First-principles data

[DFT-HSE06] AuRaO₂ (space group C2/m): calculated least direct gap = 2.82 eV, calculated band gap with spin-orbit coupling = 2.44 eV, calculated least direct gap with spin-orbit coupling = 2.80 eV
[DFT-HSE06] BaBiCuSe3 (space group P21/m): calculated least direct gap = 1.55 eV, calculated band gap with spin-orbit coupling = 0.91 eV, calculated least direct gap with spin-orbit coupling = 0.94 eV